DFT results

According to r2SCAN, KNa$_2$AgO$_2$ [I4/mmm] has a formation energy of -1.13 eV/atom.